Simulation summary

B3LYP-D4/C-PCM gives the third transition state in the aqueous cleavage of the Ga-As bond of Ga(OH)2(H2O)-AsH2 (a cluster model of GaAs) by HF (1 further explicit water, etchant at 1 mol/L, a path on which the metal first binds the new group; at this point: Ga-As breaks) a distance between the central Ga and the leaving As of 3.621 Å and an abs(ν_imag) of 36 cm^-1.
B3LYP-D4/C-PCM predicts that the first transition state in the aqueous cleavage of the Ga-As bond of Ga(OH)2(H2O)-AsH2 (a cluster model of GaAs) by HF (6 further explicit waters, etchant at 1 mol/L, a path on which the metal first binds the new group; at this point: Ga-F forms) has a distance between the central Ga and the leaving As of 2.424 Å, an abs(ν_imag) of 106 cm^-1, a Ga-F distance (forming bond) of 2.388 Å and a bond angle between the attacking and departing groups of 85 deg.